Computed values

| Formula | Space group | Case | Method | Remark | Result |
|---|---|---|---|---|---|
| Si-terminated TaSi2(10-12) surface with one Si atom at 1.9 Å depth replaced by Mo | - | - | rev-vdW-DF2 | this method missed its lab check on pure metals | substitutional formation energy E_form (Mo supplied by solid molybdenum, Si removed to solid silicon) 1.80 eV; seg. energy (ref. like site at depth 4.2 Å, negative favors this site) -0.31 eV |
| tetragonal Cu6 S4 Tl1 | I4/mmm | geometry optimized at the r²SCAN level | PBEsol | - | average Fermi velocity 2.61 ×10⁵ m/s |